Q: What does DFT-r2SCAN give for a dangling bond on a Si atom with two Si-Ge bonds and one Si-Si bond near the interface of a HfO<sub>2</sub>/SiO<sub>2</sub> gate stack on Si<sub>0.75</sub>Ge<sub>0.25</sub>(001) pseudomorphically strained to Si (0.6 Å into the Si0.75Ge0.25 from interface 4, the lower (001) face of Si0.75Ge0.25 against SiO2, total charge 0, reaction: Si• + HCl → Si-Cl + H) (remark: one path at one site in one model; a route with other bond changes is lower; the released atom ends up bonded, not free; not checked against measurements)?
A: The energy at the top of the minimum-energy path relative to the unreacted neutral dangling bond and isolated HCl is 1.51 eV.